DFT results

orthorhombic ordered CaSe$_{0.25}$Te$_{0.75}$ (Cmmm, #65) (-3% uniaxial strain parallel to [010]) was studied in DFT-PBEsol, where its lowest optical phonon at the zone centre (negative if imaginary) equals 56.54 cm⁻¹.